{"formula": "bare Cu(100)", "case": "surface Cu atom (bonded to 8 Cu, and to C and Co of the adsorbate; level with the adsorbate-free surface's top heavy atom) beside the adsorbed product of the step CoCp(CO)2 → Co(C5H5)(CO)* + CO*, coverage 0.99 per nm²", "xc": "RPBE ΔSCF on r2SCAN+rVV10 geometries", "remark": "its lab check passed, but had no case like this; the product may have lower forms", "BE(Cu 2p3/2) relative to the Fermi edge with single-line experimental calibration [eV]": 932.91, "copper 2p3/2 core-electron binding energy shift (ΔCEBE) from the same level in the substrate [eV]": 0.10}